DFT results

When InGa5Sc2N8 (space group P-42m) (-2% uniaxial strain along [001]) is calculated with GGA-PBEsol, the energy relative to the unstrained cell is 1.770 meV/atom and the uniaxial stress, positive in tension is -2.176 GPa.

We ran vdW-DF-C09 on BiBa2SbO6 (space group R-3) and found that its computed band gap is 1.60 eV.

We ran GGA-PBEsol on MgBi2TiO6 (magnesium bismuth titanium oxide) (space group R-3) (under biaxial strain of -1.5% in the (0001) plane) and found that its strain normal to the (0001) plane is 0.802 %.

When Ni3AuInBi intermetallic (space group P3m1) is calculated with GGA-PBE, the density of states within about 0.2 eV of the Fermi level is 0.430 states/eV per atom.

We ran HSE06@PBE on MgZnO2 (magnesium zinc oxide) (space group P3m1) (-3% [0001] uniaxial strain) and found that its computed band gap is 3.53 eV. As measured, Mg0.5Zn0.5O (alloy) has a band gap of 4.5 eV (film).

We ran SCAN on Ta3V7C6 (tantalum vanadium carbide) (space group P-62m) (remark: doubtful: it includes the strain energy of another functional's geometry) and found that its energy of formation is -0.27 eV per atom.

When TiTaMo4 intermetallic (space group Amm2) (+1.6% [001] uniaxial strain) is calculated with GGA-PBE, the longest distance from Ti to its first shell of neighbours is 3.220 Å and the mean transverse strain is -0.516 %.

When In5P2As3 (space group Imm2) is calculated with r²SCAN, the hole mass (harmonic mean over directions) is 0.081 m_e.

We ran GGA-PBEsol on In4O4TeSe (space group Cmmm) and found that its energy of formation is -0.97 eV per atom.

We ran GGA-PBE on MnCoSSe (space group P-6m2) (remark: doubtful) and found that its net moment is 0.84 μB per atom.

When orthorhombic LaGaO3 (space group Pnma) is calculated with GGA-PBE, the density is 6.950 g/cm³, the mean distance to the nearest neighbour is 2.093 Å, the lattice constant a is 5.594 Å, the lattice constant b is 7.883 Å, the lattice constant c is 5.562 Å and the mean distance from the Ga site to its 6 nearest neighbours is 2.018 Å. As measured, it has a density of 7.208 g/cm³ (perovskite, from unit-cell volume) and a = 3.875 Å (perovskite, on the paper's own axes).

We ran GGA-PBEsol on Ag3Na3O2I2 (space group P-4m2) (under biaxial strain of -1% in the (001) plane) and found that its mean electron mass is 0.23 electron masses.